{"formula": "orthorhombic Ca₃SnI₂", "sg": "Immm", "xc": "r2SCAN+rVV10", "mean electron mass [m_e]": 0.36}
{"formula": "YPt6Cu6", "sg": "Immm", "xc": "r2SCAN", "resistivity times mean free path along worst axis [×10⁻¹⁶ Ω m²]": 21.7}
{"formula": "clinopyroxene CaFeSi₂O₆", "xc": "HSE06", "calculated least direct gap [eV]": 3.63}
{"formula": "YSc2Mg6", "sg": "P6/mmm", "xc": "r2SCAN", "reflectance (450 nm) [%]": 51, "reflectance (550 nm) [%]": 63, "reflectance (633 nm) [%]": 68, "reflectance (650 nm) [%]": 67}